NaLiAg6Ni2Pd2O12 in R3, #146 by r²SCAN+U => E_form -0.75 eV/atom
Pb4Sn2TaSbO13 in C2, #5 by r²SCANh => total magnetic moment per atom 0.00 Bohr magnetons per atom
Li3Zr3TiNi4In3Pb in R3m, #160 by hybrid DFT (HSE06) => cell volume per atom 16.1 Å³ per atom
Zr2Co6B (110) in Fm-3m, #225 by DFT (r2SCAN) => E_surf 2.68 J/m2
SnGeTe2 in Pm, #6 by r²SCAN+rVV10 => calculated VBM–CBM gap 0.14 eV
YThB5 in C2/c by DFT (r2SCAN) => ρ_calc 6.79 g cm⁻³, signed distance to the hull of all other phases (positive above) 33 meV per atom, cohesive energy of the solid 6.45 eV/atom, DOS at EF 0.23 per eV per atom
DyLuNi3P3O in P4/nmm, #129 by DFT (r2SCAN) => modulus of rigidity 61 GPa, modulus of elasticity 158 GPa
Co4Ni3Cu in I4/mmm by DFT (r2SCAN) => cell volume per atom 10.8 Å³ per atom
Ta8MoGa2Sn (11-20) in P-3m1, #164 by DFT (r2SCAN) => workfunction 4.47 eV
germanium ditelluride in I-42d, #122, temperature: 300 by Boltzmann equation in PET-MAD, on a structure that the potential relaxed and DFT didn't => average lattice thermal conductivity at 300 K from the Boltzmann transport equation with a machine-learned potential 0.17 W/m-K, largest principal value of the lattice thermal conductivity tensor at 300 K (machine learning interatomic potential, phonon BTE) 0.20 W/m-K, lowest principal lattice thermal conductivity (LTC) at 300 K from a phonon BTE calculation with a machine learning potential (MLP) 0.16 W/m-K, ratio of maximum to minimum directional lattice thermal conductivity at 300 K from the Boltzmann transport equation with a machine learning interatomic potential 1.26, isotropic average of κl at 300 K in the absence of isotopic disorder (MLFF-based Boltzmann transport calculation) 0.17 W/m-K, avg. phonon linewidth/frequency (300 K, BTE, ML potential) 4.04 %
rutile hafnia in P42/mnm, #136, temperature: 300, grain: 20 by DFT (r2SCAN) => max. principal κL (300 K, BTE, r2SCAN) 34.42 W/m-K, lattice contribution to the thermal conductivity at 300 K (directional average, single isotope per element, r2SCAN + BTE) 26.52 W/m-K, Γ_4ph/Γ_total of heat-carrying phonons at 300 K (r2SCAN, BTE) 5.4 %, phonon mean-free-path at a normalised accumulated thermal conductivity of 0.5 at 300 K (Peierls–Boltzmann equation, r²SCAN) 54.1 nm, lattice thermal conductivity along the a axis at 300 K from the Boltzmann transport equation with r2SCAN 22.34 W/m-K, r2SCAN lattice thermal conductivity κL in the b direction at 300 K from the phonon Boltzmann equation 22.34 W/m-K [lab value: HfO2 (monoclinic, P21/c): thermal conductivity = 1.14 W/(m K)]
Re3CoOs in P21/m, #11 by r²SCANh => ρ_calc 19.58 g cm⁻³, signed distance to the hull of all other phases (positive above) 84 meV per atom
rutile niobium dioxide (100) in P42/mnm, #136 by DFT (r2SCAN) => E_surf 1.18 J/m2
Ba2Sr2Bi3SnO12 in R-3, #148 by r²SCAN+rVV10 => E_form -2.15 eV/atom
HgCdAs2P2 in C2, #5 by r²SCAN+rVV10 => modulus of rigidity 22 GPa, modulus of elasticity 57 GPa
Ba2NiWO6 in Fm-3m by r²SCAN+U, with HSE06's ε∞ => static εr 19.5 [lab value: BaNi0.5W0.5O3 (alloy, Fm-3m): static permittivity = 17.1 (ceramic, at 13.3 GHz)]